First-principles data

The (10-10) surface plane of hexagonal NbCu2 [P6_3/mmc] (8.4 Å thin film) was studied in HSE06 (remark: doubtful: it includes the strain energy of another functional's geometry), where its surface energy equals 1.80 J/m2.

Within PET-OMat-S (machine-learned potential), silver at the rhodium position (next to 8 Ti) in trigonal Ti3MoRh2 [P-3m1] (sublattice concentration 1/12) is found to have a substitution energy of 2.20 eV.

Within PBEsol+DMFT, Cd substituting for Cu in LaCuO3 [R-3c] (25% Cd) is found to have a largest lasting moment of a d shell in the paramagnet of 0.144 μB and a largest instantaneous moment of a d shell of 0.942 μB.

Antimony at the iron position (15-fold site) in hexagonal Fe5Si3 [P6_3/mcm] (sublattice concentration 1/20) was studied in r2SCAN+rVV10, where its density of states within about 0.4 eV of the Fermi level equals 0.606 states/eV per atom, its spin polarisation near the Fermi level equals -48.93 % and its largest spin moment on one atom equals 2.333 μB.

Within r2SCAN+SOC, monoclinic LaZnC [C2/m] is found to have a density of states within about 0.4 eV of the Fermi level of 0.662 states/eV per atom.

Within TM, lanthanum at the thorium position in cubic Mg2Th [Fd-3m] (sublattice concentration 1/8) (remark: doubtful: it includes the strain energy of another functional's geometry) is found to have a substitution energy of -0.34 eV.

Germanium at the gallium position (site 4 of 7) in trigonal Ga7AlSe7S [P3m1] (sublattice concentration 1/21) was studied in rVV10 (remark: doubtful), where its net spin moment of the cell equals 0.249 μB and its largest spin moment on one atom equals 0.034 μB.

monoclinic thallium carbonate (Tl2CO3) [C2/m] was studied in r2SCAN, where its formation energy equals -1.24 eV/atom. As measured, it has a formation enthalpy of -700 kJ/mol (298 K).

A neutral Nb vacancy in TiNbCo5Al [P4/mmm] (32-atom cell, from the pure elements) was studied in r2SCAN, where its formation energy equals 3.50 eV.

Within r2SCAN, barium at the potassium position in orthorhombic KHgC2N2I [Cmcm] (sublattice concentration 1/6) (remark: doubtful) is found to have a lattice constant a of 4.361 Å, a lattice constant b of 16.05 Å and a lattice constant c of 9.984 Å.

Within LDA, Ta substituting for Ru in RuAl2 [I4/mmm] (1 in 9) (remark: doubtful) is found to have a net spin moment of the cell of 0.399 μB and a largest spin moment on one atom of 0.125 μB.

A (001) film of Cu3V2O8 (about 12 Å thick) was studied in optPBE-vdW, where its work function equals 6.71 eV.

Within PBEsol, the (100) surface plane of tetragonal LaIrRhAs2 [P4/nmm] (8.6 Å thin film) is found to have a work function of 4.05 eV.

Within vdW-DF-C09, the neutral indium vacancy (site 5 of 6) in monoclinic In6AlP4As3 [Cm] (calculated in a cell of 42 atoms) is found to have a largest spin moment on one atom of 0.517 μB.

The (11-20) surface plane of trigonal CaMgCu2P2 [P-3m1] (7.9 Å thin film) was studied in rMS-RPBEl, where its ionization potential equals 3.24 eV.

Neutral antisite tungsten on the molybdenum sublattice (next to 8 Mo) in tetragonal W2Mo5 [I4/mmm] (calculated in a cell of 35 atoms) was studied in PBEsol, where its density of states within about 0.4 eV of the Fermi level equals 0.584 states/eV per atom.

The neutral selenium vacancy in monoclinic TaNb4Se2S2 [C2/m] (calculated in a cell of 27 atoms) was studied in PBEsol, where its density of states within about 0.4 eV of the Fermi level equals 0.584 states/eV per atom.

Within PET-MAD-S 1.6 (machine-learned potential), tetragonal Cs5HF4 [I4/m] is found to have a shear modulus (Hill average) of 10.88 GPa, a Young's modulus (Hill average) of 27.70 GPa, an elastic constant C11 of 41.55 GPa, an elastic constant C12 of 12.25 GPa, an elastic constant C13 of 7.90 GPa and an elastic constant C33 of 44.11 GPa.

The (100) surface plane of orthorhombic CaMgSb2 [Pmmn] (10.9 Å thin film) was studied in PET-OMAD-S (machine-learned potential), where its surface energy equals 0.75 J/m2.

The (100) surface of MnPt7Ge2 [I4/mmm] (5.9 Å film) was studied in r2SCAN, where its computed band gap equals 0.00 eV.

Within LDA, tetragonal LiBaBi [P4/nmm] (remark: doubtful: it includes the strain energy of another functional's geometry) is found to have a formation energy of -0.91 eV/atom.

monoclinic CoNiB2 [C2/m] was studied in HSE06, where its computed band gap equals 0.00 eV.

The (100) surface of GaAl4As2Sb3 [I-4m2] (8.4 Å film) was studied in PBEsol, where its surface energy equals 0.64 J/m2.

Within GFN1-xTB (tight binding), a neutral Si vacancy (site 3 of 3) in Si3CGe2 [Cm] (36-atom cell) is found to have a density of states within about 0.4 eV of the Fermi level of 0.289 states/eV per atom.